First-principles data

formula & space group & case & method & remark & result \\
\hline
thallous formate & Pnna, #52 & Cu interstitial (Cu_i) & r2SCAN with HSE06 band edges & further charges may be stable & unpaired electron number in the q = +2 state 1; unpaired electron number in the q = +1 state 0.00; unpaired electron number in the q = -1 state 0.00 \\
(10-10)-oriented C40 tantalum digermanide surface & - & top layer half a layer of Ta, then 2 Ge & r2SCAN meta-GGA & - & surface energy γ 1.63 J/m2 \\
hafnium(IV) silicate & I4_1/amd, #141 & W at the Si position (W_Si) & HSE06 hybrid DFT & - & E(-3/-4) - E_VBM 6.16 eV; E_CBM - E(-3/-4) 1.07 eV \\
hafnium(IV) sulfide & R-3m, #166 & Sc at the Hf position (Sc_Hf), in the growth limit that most favours this defect & r2SCAN+rVV10 with HSE06 band edges & further charges may be stable & defect formation energy E^f for a mid-gap Fermi level 0.48 eV \\
BiSb3O9 & P21/m & Si on Sb's site, site 4f at 0.47 0.01 0.7 & r2SCAN with HSE06 band edges & - & E(0/-1) - E_VBM 1.16 eV; E_CBM - E(0/-1) 2.52 eV \\
CrTaSe4 (chromium tantalum selenide) & P2/m, #10 & - & r2SCAN+rVV10 & - & formation enthalpy -0.85 eV/atom \\
monoclinic HfO2 & P21/c & N on O's site next to interstitial Li & HSE06 hybrid DFT & some electrons of N_O–Li_i(-2) may be the host's own; shallow levels aren't counted & lowest stable charge state -2 e \\
lithium calcium germanate & I-42m, #121 & La at the Ca position (La_Ca) & HSE06 hybrid DFT & - & E(+1/-1) - E_VBM 5.25 eV; E_CBM - E(+1/-1) 0.92 eV \\
YMgAg intermetallic & P-62m, #189 & dilute Al dopant & r2SCAN meta-GGA & it replaces Ag; with a chemical potential of -0.63 eV for the replaced atom & enthalpy of solution from the pure element -0.91 eV \\
BaNi2Si2 (barium nickel silicide) & Cmcm, #63 & neutral Ba monovacancy (V_Ba), Ba-rich growth conditions & r2SCAN meta-GGA & - & defect formation energy (no ionic relaxation) 3.73 eV; ΔM_net 0.0 μB \\
As4Ba3Si2 & C2/c, #15 & As monovacancy (V_As), 8f site at (0.24, 0.43, 0.25) & r2SCAN+rVV10 with HSE06 band edges & further charges may be stable & zero-phonon line (ZPL) for electron capture at q = +3 1.13 eV; E_rel (e⁻ capture at q = +3) 0.64 eV; average phonon energy for electron capture in charge state +3 8 meV; Huang–Rhys factor (lower bound) for electron capture in the +3 charge state 78.2; classical energy barrier to non-radiative electron capture by the defect in charge state +3 0.09 eV; luminescence band maximum for radiative capture of an electron by the defect with charge +3 0.48 eV \\
(11-26)-oriented lithium hexafluorotantalate surface & R-3, #148 & top layer F, then 2 F, from the bulk band edges & r2SCAN meta-GGA & - & EA 3.84 eV \\